{"formula": "Y3C4I2", "sg": "C2/m", "xc": "r2SCAN+D4", "E_f [eV/atom]": -0.80}
{"formula": "BaSrAu3", "sg": "Cmcm", "xc": "r2SCAN meta-GGA", "E_f [eV/atom]": -0.82}
{"formula": "Cs2WO3(TeO3)", "sg": "Pnma", "xc": "HSE06 hybrid DFT", "E_f [eV/atom]": -1.77}
{"formula": "Y15Bi4Mg5AsSe15", "sg": "P4/mmm", "xc": "r2SCAN+rVV10", "E_f [eV/atom]": -1.60}
{"formula": "ZnSi2B12", "sg": "Pnma", "xc": "r2SCAN meta-GGA", "E_f [eV/atom]": -0.03}
{"formula": "InSi2AsSe6", "sg": "P-31c", "xc": "r2SCAN+rVV10", "E_f [eV/atom]": -0.44}
{"formula": "Si4BC4P", "sg": "R3m", "xc": "r2SCAN+rVV10", "E_f [eV/atom]": -0.29}
{"formula": "In2GaAsSe3", "sg": "P3m1", "xc": "HSE06+D3", "E_f [eV/atom]": -0.57}
{"formula": "Li16Hf8WMo7O48", "sg": "P1", "xc": "r2SCAN+U", "E_f [eV/atom]": -2.66}
{"formula": "NaLuO2", "sg": "R-3m", "xc": "HSE06 hybrid DFT", "E_f [eV/atom]": -2.88}
{"formula": "Lu2Ta3N4", "sg": "P6_3/mmc", "xc": "r2SCAN meta-GGA", "E_f [eV/atom]": -1.37}
{"formula": "Tc2Ru3C", "sg": "P-6m2", "xc": "r2SCAN meta-GGA", "E_f [eV/atom]": -0.01}
{"formula": "AgTaI6", "sg": "R-3", "xc": "r2SCAN+rVV10", "E_f [eV/atom]": -0.44}
{"formula": "Zn3Be2S5", "sg": "P2_1", "xc": "HSE06 hybrid DFT", "E_f [eV/atom]": -1.04}
{"formula": "Rb6Ni5O9(O2)", "sg": "P-1", "xc": "r2SCAN+U", "E_f [eV/atom]": -1.18}
{"formula": "YMg4Al7C8", "sg": "P1", "xc": "r2SCANh", "E_f [eV/atom]": -0.20}